Computed values

crystal & symmetry & functional & density [g/cm³] & energy above competing phases [meV/atom] & cohesive energy [eV/atom] \\
\hline
Ba$_{2}$NaNb$_{3}$O$_{10}$ & I-4m2, No. 119 & r²SCAN & 5.14 & 25 & 6.33 \\